r²SCAN+D3(BJ)-ATM predicts that Mg4VO5 in I4/m (remark: not the ground state) has a largest spin moment on one atom of 2.353 μB.
GGA-PBEsol gives a germanium-for-silicon substitution (GeSi) in BaPdSi in P2_13 (1 in 8) a density of states within about 0.4 eV of the Fermi level of 0.344 states/eV per atom.
HSE12s predicts that a lutetium-for-platinum substitution (LuPt) (next to 6 Te) in mitrofanovite Pt3Te4 (1 in 21) has a density of states within about 0.4 eV of the Fermi level of 0.306 states/eV per atom.
r²SCAN+D3(BJ)-ATM predicts that Sc6SnGeS4 in C2/m has a volume of 19 Å³ per atom.
r²SCAN+rVV10 predicts that the (010) facet of double perovskite In2MnNiO6 (8.0 Å film) has a magnetic moment of 0.5 μB per atom.
r²SCAN+D3(BJ)-ATM gives RbAgH2Br4 in I222 a volume of 27 Å³ per atom.
HSE predicts that a neutral Hf vacancy in HfPt6Ag in P4/mmm (32-atom cell) has a density of states within about 0.4 eV of the Fermi level of 0.692 states/eV per atom.
r²SCAN+SOC predicts that a neutral platinum vacancy (VPt) (next to 8 Pd and 4 Pt) in Pt3Pd4Au in C2/m (32-atom cell) has a density of states within about 0.4 eV of the Fermi level of 1.309 states/eV per atom.